Simulation summary

rhombohedral PuHIBr in #160 / r²SCAN+rVV10 / number of electrons in occupied 6d states per Pu atom 2.1 / number of electrons in occupied 5f states per Pu atom 5.3 / occupied Pu 5f band center relative to the valence band maximum -0.84 eV / number of electrons in occupied 1s states per H atom 1.1 / occupied H 1s band center relative to the valence band maximum -3.41 eV / number of electrons in occupied 5p states per I atom 5.1
orthorhombic CaCoO(AsO4) in #19 / r²SCAN+U / number of electrons in occupied 3d states per Co atom 6.8 / occupied Co 3d band center relative to the valence band maximum -4.54 eV / number of electrons in occupied 4s states per As atom 0.5 / occupied As 4s band center relative to the valence band maximum -8.98 eV / number of electrons in occupied 4p states per As atom 1.2 / occupied As 4p band center relative to the valence band maximum -5.23 eV
tetragonal La-Y-Mg compound LaY2Mg in #99 / DFT-r2SCAN / number of electrons in occupied 5d states per La atom 2.6 / occupied La 5d band center relative to the Fermi level -1.04 eV / number of electrons in occupied 4f states per La atom 0.1 / occupied La 4f band center relative to the Fermi level -0.59 eV / number of electrons in occupied 4d states per Y atom 2.1 / occupied Y 4d band center relative to the Fermi level -0.92 eV
trigonal ThBrCl in #156 / r²SCAN+rVV10 / number of electrons in occupied 6d states per Th atom 2.6 / number of electrons in occupied 5f states per Th atom 0.5 / occupied Th 5f band center relative to the valence band maximum -2.31 eV / number of electrons in occupied 4p states per Br atom 5.1 / occupied Br 4p band center relative to the valence band maximum -4.20 eV / number of electrons in occupied 3p states per Cl atom 5.2
monoclinic Bi2MnTeO8 in #12 / r²SCAN+U / number of electrons in occupied 5s states per Te atom 0.7 / occupied Te 5s band center relative to the Fermi level -10.57 eV / number of electrons in occupied 5p states per Te atom 1.3 / occupied Te 5p band center relative to the Fermi level -6.32 eV / number of electrons in occupied 2p states per O atom 5.0 / occupied O 2p band center relative to the Fermi level -3.44 eV
Cs3CoO2 in Pnma / r²SCAN+rVV10 / number of electrons in occupied 5p states per Cs atom 5.9 / occupied Cs 5p band center relative to the valence band maximum -9.91 eV / number of electrons in occupied 3d states per Co atom 7.5 / occupied Co 3d band center relative to the valence band maximum -1.69 eV / number of electrons in occupied 2p states per O atom 5.3 / occupied O 2p band center relative to the valence band maximum -3.25 eV
orthorhombic Ni-Pd-Zn compound Ni2Pd3Zn in #65 / DFT-r2SCAN / number of electrons in occupied 3d states per Ni atom 8.7 / occupied Ni 3d band center relative to the Fermi level -1.96 eV / number of electrons in occupied 4d states per Pd atom 9.5 / occupied Pd 4d band center relative to the Fermi level -3.18 eV / number of electrons in occupied 3d states per Zn atom 10 / occupied Zn 3d band center relative to the Fermi level -7.30 eV
orthorhombic Sr4PSe2 in #63 / r²SCAN+rVV10 / number of electrons in occupied 3p states per P atom 4.9 / occupied P 3p band center relative to the valence band maximum -1.98 eV / number of electrons in occupied 4p states per Se atom 5.4 / occupied Se 4p band center relative to the valence band maximum -3.70 eV
CrMnRuGe in I-4m2 / DFT-r2SCAN / number of electrons in occupied 4s states per Ge atom 1.4 / occupied Ge 4s band center relative to the Fermi level -9.71 eV / number of electrons in occupied 4p states per Ge atom 3.1 / occupied Ge 4p band center relative to the Fermi level -4.10 eV
tetragonal La-Y-Bi compound LaY2Bi2 in #127 / r²SCAN+rVV10 / number of electrons in occupied 5d states per La atom 2.4 / occupied La 5d band center relative to the Fermi level -1.68 eV / number of electrons in occupied 4f states per La atom 0.1 / occupied La 4f band center relative to the Fermi level -1.50 eV / number of electrons in occupied 4d states per Y atom 2.0 / occupied Y 4d band center relative to the Fermi level -2.07 eV
monoclinic Ca2Yb(BO3)2 in #12 / DFT-r2SCAN / number of electrons in occupied 4f states per Yb atom 13.8
orthorhombic Ba4MgSbO8 in #65 / DFT-r2SCAN / number of electrons in occupied 2p states per O atom 5.3 / occupied O 2p band center relative to the Fermi level -1.54 eV
orthorhombic Sr5NbN4F2 in #38 / DFT-r2SCAN / number of electrons in occupied 4d states per Nb atom 3.1 / occupied Nb 4d band center relative to the valence band maximum -3.99 eV / number of electrons in occupied 2p states per N atom 4.5 / occupied N 2p band center relative to the valence band maximum -3.00 eV / number of electrons in occupied 2p states per F atom 5.8 / occupied F 2p band center relative to the valence band maximum -7.66 eV
rhombohedral Ba-La-Ru compound BaLa2Ru in #160 / DFT-r2SCAN / number of electrons in occupied 4d states per Ru atom 7.5 / occupied Ru 4d band center relative to the Fermi level -1.74 eV
monoclinic barium iridium germanide (Ba2IrGe) in #8 / r²SCAN+rVV10 / number of electrons in occupied 4p states per Ge atom 3.3 / occupied Ge 4p band center relative to the Fermi level -2.92 eV
monoclinic magnesium cobalt iron oxide (MgCo3FeO8) in #12 / r²SCAN+U / number of electrons in occupied 3d states per Co atom 7.0 / occupied Co 3d band center relative to the valence band maximum -3.12 eV / number of electrons in occupied 3d states per Fe atom 5.6 / occupied Fe 3d band center relative to the valence band maximum -5.86 eV / number of electrons in occupied 2p states per O atom 5.0 / occupied O 2p band center relative to the valence band maximum -3.14 eV
monoclinic zinc cobalt oxide (ZnCo4O8) in #12 / r²SCAN+U / number of electrons in occupied 3d states per Zn atom 9.9 / occupied Zn 3d band center relative to the valence band maximum -4.95 eV / number of electrons in occupied 3d states per Co atom 7.0 / occupied Co 3d band center relative to the valence band maximum -2.93 eV / number of electrons in occupied 2p states per O atom 4.9 / occupied O 2p band center relative to the valence band maximum -3.37 eV
URuSi in Pnma / DFT-r2SCAN / number of electrons in occupied 6d states per U atom 2.9 / occupied U 6d band center relative to the Fermi level -2.87 eV / number of electrons in occupied 5f states per U atom 2.9 / occupied U 5f band center relative to the Fermi level -0.80 eV / number of electrons in occupied 4d states per Ru atom 7.3 / occupied Ru 4d band center relative to the Fermi level -2.80 eV
triclinic strontium yttrium manganese sulfide (SrYMnS4) in #2 / DFT-r2SCAN / number of electrons in occupied 4d states per Y atom 1.8 / number of electrons in occupied 3d states per Mn atom 5.4 / occupied Mn 3d band center relative to the valence band maximum -2.80 eV / number of electrons in occupied 3p states per S atom 4.9 / occupied S 3p band center relative to the valence band maximum -2.27 eV
orthorhombic Tl2NiI2Cl2 in #69 / r²SCAN+U+rVV10 / number of electrons in occupied 6s states per Tl atom 2.0 / occupied Tl 6s band center relative to the valence band maximum -3.91 eV / number of electrons in occupied 6p states per Tl atom 0.9 / number of electrons in occupied 3d states per Ni atom 8.3 / occupied Ni 3d band center relative to the valence band maximum -4.64 eV / number of electrons in occupied 5p states per I atom 5.3
tetragonal Sc-Ni-Bi compound Sc5Ni2Bi in #140 / DFT-r2SCAN / number of electrons in occupied 6p states per Bi atom 4.1 / occupied Bi 6p band center relative to the Fermi level -3.24 eV
monoclinic Ba6Ge2N in #14 / DFT-r2SCAN / number of electrons in occupied 2p states per N atom 4.7 / occupied N 2p band center relative to the valence band maximum -1.73 eV
monoclinic lithium thallium neptunium sulfide (LiTl3Np2S6) in #12 / r²SCAN+rVV10 / number of electrons in occupied 6s states per Tl atom 1.9 / occupied Tl 6s band center relative to the valence band maximum -4.11 eV / number of electrons in occupied 6p states per Tl atom 0.9 / number of electrons in occupied 6d states per Np atom 2.3 / number of electrons in occupied 5f states per Np atom 3.9 / occupied Np 5f band center relative to the valence band maximum -0.76 eV
triclinic francium copper manganese fluoride (FrCuMnF6) in #2 / r²SCAN+U / number of electrons in occupied 3d states per Cu atom 9.1 / occupied Cu 3d band center relative to the valence band maximum -1.98 eV / number of electrons in occupied 3d states per Mn atom 4.8 / occupied Mn 3d band center relative to the valence band maximum -4.10 eV / number of electrons in occupied 2p states per F atom 5.7 / occupied F 2p band center relative to the valence band maximum -4.31 eV
triclinic Ba3Np2O4N3 in #2 / DFT-r2SCAN / number of electrons in occupied 2p states per O atom 4.9 / occupied O 2p band center relative to the valence band maximum -3.61 eV / number of electrons in occupied 2p states per N atom 3.8 / occupied N 2p band center relative to the valence band maximum -2.50 eV
La6IO12 in R-3 / DFT-r2SCAN / number of electrons in occupied 5d states per La atom 1.1 / occupied La 5d band center relative to the valence band maximum -3.35 eV / number of electrons in occupied 4f states per La atom 0.2 / occupied La 4f band center relative to the valence band maximum -2.42 eV / number of electrons in occupied 5p states per I atom 1.9 / occupied I 5p band center relative to the valence band maximum -7.00 eV
Sr2LaWN4 in Pmn21 / DFT-r2SCAN / number of electrons in occupied 2p states per N atom 4.2 / occupied N 2p band center relative to the valence band maximum -4.00 eV
tetragonal Sr5Si2P in #140 / DFT-r2SCAN / number of electrons in occupied 3p states per Si atom 4.1 / occupied Si 3p band center relative to the valence band maximum -1.51 eV / number of electrons in occupied 3p states per P atom 4.9 / occupied P 3p band center relative to the valence band maximum -2.13 eV
tetragonal Yb-Ta-Ru compound YbTaRu2 in #123 / DFT-r2SCAN / number of electrons in occupied 4d states per Ru atom 7.4 / occupied Ru 4d band center relative to the Fermi level -2.51 eV
monoclinic ordered Ba2Sb0.5P0.5 in #15 / r²SCAN+rVV10 / number of electrons in occupied 3p states per P atom 5.0 / occupied P 3p band center relative to the valence band maximum -2.19 eV
monoclinic EuSb2F12 in #5 / r²SCAN+rVV10 / number of electrons in occupied 4f states per Eu atom 6.9
Rb3BiF7 in Cm / DFT-r2SCAN / number of electrons in occupied 4p states per Rb atom 6.0 / occupied Rb 4p band center relative to the valence band maximum -8.74 eV / number of electrons in occupied 6s states per Bi atom 1.5 / occupied Bi 6s band center relative to the valence band maximum -8.07 eV / number of electrons in occupied 6p states per Bi atom 0.9 / occupied Bi 6p band center relative to the valence band maximum -4.58 eV